First-principles data

* low-density amorphous InGaZnO$_4$ (4.75 g/cm³), In atom (neighbours O at 2.05, 2.10, 2.26 and 2.40 Å; H at 1.76 Å; nearest metal Zn at 3.13 Å; 1.76 Å from the defect) at interstitial H (charge -1; as H on metal; nearest metals In at 1.8 Å, Ga at 2.7 Å, Zn at 2.8 Å, Ga at 3.1 Å and In at 3.3 Å): LAK on r2SCAN geometries (remark: such values missed their lab check, which had only other elements; a learned potential made the glass; usually not the lowest form at this charge) ¹¹⁵In quadrupole coupling C_Q (eQV_zz/h) -367 MHz, electric field gradient asymmetry parameter 0.76